Calculated properties

According to r2SCAN meta-GGA, VW$_8$ (I4/mmm, No. 139) (remark: metallic, and in good metals electrons carry most of the heat) has a bulk modulus divided by modulus of rigidity of 2.05, a longitudinal sound velocity v$_L$ of 5.31 km s⁻¹, a transverse wave speed c$_T$ of 2.88 km s⁻¹, a mean sound velocity v$_m$ of 3.22 km s⁻¹, a characteristic Debye temperature Θ of 383 K and a minimum lattice thermal conductivity of 0.99 W/m·K.
According to r2SCAN meta-GGA, Mg2PtAu (P4/mmm) (remark: metallic, and in good metals electrons carry most of the heat) has a bulk modulus divided by modulus of rigidity of 3.55, a longitudinal sound velocity v$_L$ of 3.69 km s⁻¹, a transverse wave speed c$_T$ of 1.67 km s⁻¹, a mean sound velocity v$_m$ of 1.88 km s⁻¹, a characteristic Debye temperature Θ of 220 K and a minimum lattice thermal conductivity of 0.60 W/m·K.
At the r2SCAN meta-GGA level, V$_9$Ir (C2/m, No. 12) (remark: metallic, and in good metals electrons carry most of the heat) shows a bulk modulus divided by modulus of rigidity of 4.18, a longitudinal sound velocity v$_L$ of 5.93 km s⁻¹, a transverse wave speed c$_T$ of 2.52 km s⁻¹, a mean sound velocity v$_m$ of 2.85 km s⁻¹, a characteristic Debye temperature Θ of 359 K and a minimum lattice thermal conductivity of 1.1 W/m·K.
According to r2SCAN meta-GGA, HfCu$_6$Al (Pmm2, No. 25) (remark: metallic, and in good metals electrons carry most of the heat) has a bulk modulus divided by modulus of rigidity of 5.02, a longitudinal sound velocity v$_L$ of 4.52 km s⁻¹, a transverse wave speed c$_T$ of 1.79 km s⁻¹, a mean sound velocity v$_m$ of 2.03 km s⁻¹, a characteristic Debye temperature Θ of 257 K and a minimum lattice thermal conductivity of 0.82 W/m·K.
According to r2SCAN meta-GGA, HfZrTiNi$_3$PdAs$_4$ (Pm, No. 6) (remark: metallic, and in good metals electrons carry most of the heat) has a bulk modulus divided by modulus of rigidity of 2.06, a longitudinal sound velocity v$_L$ of 5.28 km s⁻¹, a transverse wave speed c$_T$ of 2.86 km s⁻¹, a mean sound velocity v$_m$ of 3.19 km s⁻¹, a characteristic Debye temperature Θ of 378 K and a minimum lattice thermal conductivity of 0.97 W/m·K.
According to r2SCAN meta-GGA, CrRuAs (Pnma, No. 62) has a bulk modulus divided by modulus of rigidity of 1.88, a longitudinal sound velocity v$_L$ of 5.65 km s⁻¹, a transverse wave speed c$_T$ of 3.15 km s⁻¹, a mean sound velocity v$_m$ of 3.51 km s⁻¹, a characteristic Debye temperature Θ of 425 K and a minimum lattice thermal conductivity of 1.1 W/m·K.
At the r2SCAN meta-GGA level, MgTiPt$_2$Sb$_2$ (I-42d, No. 122) shows a bulk modulus divided by modulus of rigidity of 2.26, a longitudinal sound velocity v$_L$ of 4.58 km s⁻¹, a transverse wave speed c$_T$ of 2.42 km s⁻¹, a mean sound velocity v$_m$ of 2.70 km s⁻¹, a characteristic Debye temperature Θ of 295 K and a minimum lattice thermal conductivity of 0.70 W/m·K.
According to r²SCAN+U+rVV10, Hg$_3$FeO$_2$F$_6$ (R-3m, No. 166) (remark: metallic, and in good metals electrons carry most of the heat) has a bulk modulus divided by modulus of rigidity of 3.57, a longitudinal sound velocity v$_L$ of 3.70 km s⁻¹, a transverse wave speed c$_T$ of 1.67 km s⁻¹, a mean sound velocity v$_m$ of 1.89 km s⁻¹, a characteristic Debye temperature Θ of 235 K and a minimum lattice thermal conductivity of 0.69 W/m·K.
According to r2SCAN meta-GGA, ZrAu$_5$ (P-62m, No. 189) (remark: metallic, and in good metals electrons carry most of the heat) has a bulk modulus divided by modulus of rigidity of 4.36, a longitudinal sound velocity v$_L$ of 3.46 km s⁻¹, a transverse wave speed c$_T$ of 1.45 km s⁻¹, a mean sound velocity v$_m$ of 1.64 km s⁻¹, a characteristic Debye temperature Θ of 186 K and a minimum lattice thermal conductivity of 0.51 W/m·K.
According to r2SCAN meta-GGA, CaY$_2$ScSe$_4$ (P2/m, No. 10) (remark: metallic, and in good metals electrons carry most of the heat) has a bulk modulus divided by modulus of rigidity of 1.76, a longitudinal sound velocity v$_L$ of 5.06 km s⁻¹, a transverse wave speed c$_T$ of 2.88 km s⁻¹, a mean sound velocity v$_m$ of 3.20 km s⁻¹, a characteristic Debye temperature Θ of 333 K and a minimum lattice thermal conductivity of 0.74 W/m·K.
According to r2SCAN meta-GGA, Bi1 Ir4 S8 (C2/m, No. 12) (remark: metallic, and in good metals electrons carry most of the heat) has a bulk modulus divided by modulus of rigidity of 1.89, a longitudinal sound velocity v$_L$ of 4.87 km s⁻¹, a transverse wave speed c$_T$ of 2.71 km s⁻¹, a mean sound velocity v$_m$ of 3.02 km s⁻¹, a characteristic Debye temperature Θ of 342 K and a minimum lattice thermal conductivity of 0.83 W/m·K.
According to r²SCAN+rVV10, C4H6CdO2S4 (C2/c) has a bulk modulus divided by modulus of rigidity of 1.79, a longitudinal sound velocity v$_L$ of 3.52 km s⁻¹, a transverse wave speed c$_T$ of 1.99 km s⁻¹, a mean sound velocity v$_m$ of 2.22 km s⁻¹, a characteristic Debye temperature Θ of 281 K and a minimum lattice thermal conductivity of 0.76 W/m·K.
According to r2SCAN meta-GGA, Sc5ZrIn2 (Pbam) (remark: metallic, and in good metals electrons carry most of the heat) has a bulk modulus divided by modulus of rigidity of 1.61, a longitudinal sound velocity v$_L$ of 5.11 km s⁻¹, a transverse wave speed c$_T$ of 2.98 km s⁻¹, a mean sound velocity v$_m$ of 3.31 km s⁻¹, a characteristic Debye temperature Θ of 346 K and a minimum lattice thermal conductivity of 0.76 W/m·K.
According to r²SCAN+rVV10, Ba3LaSe4 (Cmmm) (remark: metallic, and in good metals electrons carry most of the heat) has a bulk modulus divided by modulus of rigidity of 1.78, a longitudinal sound velocity v$_L$ of 3.97 km s⁻¹, a transverse wave speed c$_T$ of 2.25 km s⁻¹, a mean sound velocity v$_m$ of 2.50 km s⁻¹, a characteristic Debye temperature Θ of 231 K and a minimum lattice thermal conductivity of 0.45 W/m·K.
According to r2SCAN meta-GGA, Ba$_4$YCu$_3$O$_9$ (Pm-3n, No. 223) (remark: metallic, and in good metals electrons carry most of the heat) has a bulk modulus divided by modulus of rigidity of 2.05, a longitudinal sound velocity v$_L$ of 5.61 km s⁻¹, a transverse wave speed c$_T$ of 3.05 km s⁻¹, a mean sound velocity v$_m$ of 3.40 km s⁻¹, a characteristic Debye temperature Θ of 407 K and a minimum lattice thermal conductivity of 1.1 W/m·K.
According to r2SCAN meta-GGA, Y$_4$AuC$_2$S (P-6m2, No. 187) (remark: metallic, and in good metals electrons carry most of the heat) has a bulk modulus divided by modulus of rigidity of 1.90, a longitudinal sound velocity v$_L$ of 5.23 km s⁻¹, a transverse wave speed c$_T$ of 2.91 km s⁻¹, a mean sound velocity v$_m$ of 3.24 km s⁻¹, a characteristic Debye temperature Θ of 356 K and a minimum lattice thermal conductivity of 0.84 W/m·K.